transition-state theory on r2SCAN+rVV10 gives the reaction Ti-O + CH3OH → Ti-OCH3 + H-O of one molecule with one Ti-O bond in non-crystalline TiO2 (at one 1.97 Å bond picked as typical, with the attacked Ti bonded to 6 O, and the leaving O to 3 Ti at angles of 102° and 145° to the bond) (remark: not checked against measurements; a learned potential made the glass; other bonds change too; the search is unsure in glasses with a metal; the attacked bond doesn't fully break; no tunnelling or back reaction) a decadic logarithm of the rate in s⁻¹, normalised per bond, with the dissolved molecules in equilibrium with 1 bar of gas at 400 °C of -22.7 and a decadic logarithm of the rate in s⁻¹, normalised per bond, with the dissolved molecules in equilibrium with 1 bar of gas at 900 °C of -11.9.
rev-vdW-DF2//r2SCAN+rVV10 gives the etch step CHF3(g) → CHF2 (on 1 Al and 1 O) + F (on 1 Al) (CHF3 breaking its C-F bond) on clean alpha-Al2O3 (1-102) (1.22 nm² cell) (remark: not checked against measurements) an activation energy Ea with respect to the adsorbed reactant state of 1.30 eV, a transition state energy ETS referenced to the free reactants of 0.68 eV, an activation energy of the reverse reaction of 2.40 eV and an effective barrier (largest energy rise from an earlier to a later state along the pathway) of 1.30 eV.